First-principles data

1. IrTe2 in Pa-3, #205: r2SCAN reflectivity (450 nm) 47 %, reflectivity (550 nm) 44 %, reflectivity (633 nm) 38 %, reflectivity (650 nm) 36 %